1. wurtzite MgO, sheared by +2.25% between the [1-100] and [11-20] axes: rigid-ion Morse (force field) min. optical phonon freq. at Γ (imag. as negative) 156.5 1/cm